DFT results

* (32-51) twin boundary of MoP in its WC-type structure: GGA-PBEsol (remark: not checked against measurements) work of separation, W_sep 3.57 J/m2